Computed values

Crystal, Space group, Functional, Result
SrYAuSTe2, Cmcm, PET-OMAD-S+D3(BJ) (machine-learned potential), atomic volume 25.0 Å³ per atom
Mg3BaTe4, P6_3/mmc, optB88-vdW, atomic volume 31.0 Å³ per atom
La2Ni2SiAs, P-6m2, PBEsol, calculated bandgap 0.00 eV
Zr2InB2, Cmmm, r2SCAN-L, DOS near E_F (about ±0.2 eV) 0.346 states/eV per atom